Calculated properties

Within PBEsol, triclinic RbBi$_2$Br$_7$ (space group No. 2) is found to have an enthalpy of formation of -1.1 eV/atom.

tetragonal Hf$_2$NiSi$_2$ (space group No. 127) was studied in vdW-DF-cx (remark: doubtful: it includes the strain energy of another functional's geometry), where its enthalpy of formation equals -0.8 eV/atom.

Within LDA, InGaAl8As4Sb6 (space group Pm) is found to have an enthalpy of formation of -0.2 eV/atom.

Within WC, Ti3MoSi4 (space group Cmc21) (remark: doubtful: it includes the strain energy of another functional's geometry) is found to have an enthalpy of formation of -0.7 eV/atom.

Within PBEsol, rhombohedral ZnCu$_4$NiSe$_8$ (space group No. 160) is found to have an enthalpy of formation of -0.1 eV/atom.

Fe2Ni3 (space group C2/m) was studied in WC (remark: doubtful: it includes the strain energy of another functional's geometry), where its enthalpy of formation equals 0.0 eV/atom.

orthorhombic AgS$_2$TaO$_7$ (space group No. 63) was studied in r2SCAN+D3(BJ), where its enthalpy of formation equals -1.7 eV/atom.

tetragonal BeCd$_4$S$_5$ (space group No. 82) was studied in SevenNet-0 (machine-learned potential), where its enthalpy of formation equals -0.7 eV/atom.

orthorhombic YSc$_2$GaO (space group No. 63) was studied in HSE06, where its enthalpy of formation equals -1.5 eV/atom.

Within r2SCAN, tetragonal Zr$_8$Ga$_2$BC (space group No. 89) is found to have an enthalpy of formation of -0.4 eV/atom.

MnRh6Al5 (space group Cmmm) was studied in LDA (remark: doubtful: it includes the strain energy of another functional's geometry), where its enthalpy of formation equals -0.9 eV/atom.

TiNbMoAl2 (space group P-1) was studied in r2SCAN, where its enthalpy of formation equals -0.3 eV/atom.

tetragonal Rb$_2$SiH$_5$F (space group No. 107) was studied in HSE06, where its enthalpy of formation equals -0.7 eV/atom.

Within LDA, NbSn2S6 (space group C2/m) (remark: doubtful: it includes the strain energy of another functional's geometry) is found to have an enthalpy of formation of -0.7 eV/atom.

monoclinic Ti$_3$VB$_4$ (space group No. 8) was studied in r2SCAN, where its enthalpy of formation equals -0.9 eV/atom.

Within rev-vdW-DF2, orthorhombic Mg$_3$Y$_2$Au$_2$ (space group No. 65) is found to have an enthalpy of formation of -0.5 eV/atom.